r²SCAN+rVV10 predicts that the reaction O-[C3H9Si]* + MoO2Cl2 → O-MoOCl2(O[C3H9Si])* at a full inhibitor layer of (dimethylamino)trimethylsilane (bound by SiMe3(NMe2) + H* → SiC3H9* + C2H7N; 2.0 per nm²) on β-Si3N4(0001) with 6.0 OH/nm² and 6.0 NH/nm² (1.50 nm² of surface per supercell) (remark: the slab has a lower form) has a smaller reactive Si-O separation at the transition state of 1.77 Å, a larger reactive Si-O separation at the transition state of 2.48 Å and an interatomic distance between the reacting molybdenum and oxygen atoms at the transition state of 3.70 Å.
r²SCAN+rVV10 gives the reaction O-[C4H12NSi]* + MoO2Cl2 → O-MoOCl2(O[C4H12NSi])* at a full inhibitor layer of bis(dimethylamino)dimethylsilane (bound by SiMe2(NMe2)2 + H* → SiC4H12N* + C2H7N; 2.0 per nm²) on amorphous TiO2 with 4.1 OH per 100 Å² of surface (1.46 nm² of surface per supercell) (remark: one patch of a glass that a learned potential made) a smaller reactive Si-O separation at the transition state of 1.79 Å, a larger reactive Si-O separation at the transition state of 1.96 Å and an interatomic distance between the reacting molybdenum and oxygen atoms at the transition state of 1.98 Å.